r2SCAN predicts that the (110) face of intermetallic Er2Pt9Ga3 [Cmcm, No. 63] (remark: on (110), C next to Pt, O to Er and Pt) has a r2SCAN activation energy for CO2 dissociation from the gas phase of 0.08 eV, a r2SCAN E_act for CO2_ads dissociation of 0.92 eV, an energy of the CO2 dissociation transition state with the r2SCAN functional of 0.08 eV and a r2SCAN dissociative adsorption energy of CO2 (adjacent fragments) of -0.16 eV.

r2SCAN gives the (001) face of KY2Bi20Cu12O24Se10 [P4mm, No. 99] (remark: on the K side of (001), with the saddle 0.20 eV below the gas) a r2SCAN activation energy for CO2 dissociation from the gas phase of 0.00 eV.